Computed values

[r²SCAN] interstitial H near the interface of amorphous Al2O3 on ZnO(11-20), depth 2.3 Å in ZnO from interface 1, O-bonded (1) at charge +1, Zn-bonded (2) at charge -1 (remark: one site in one model; shallow levels aren't counted): q (E_VBM ≤ EF ≤ E_CBM, ZnO) = 1 e